Calculated properties

When wurtzite ZnSe (under 3 GPa pressure) is calculated with LDA, the calculated minimum direct band gap is 1.444 eV. Experimentally, ZnSe (wurtzite, P63mc) at ambient pressure has a band gap of 2.8 eV (300 K, direct).